{"compound": "C2SiTi", "space_group": "P3m1, No. 156", "system": "(0001) in-plane biaxial strain of +2.4%", "method": "PET-OMAD-S+D3(BJ) (machine-learned potential)", "cell volume per atom [Å3/atom]": 11.7}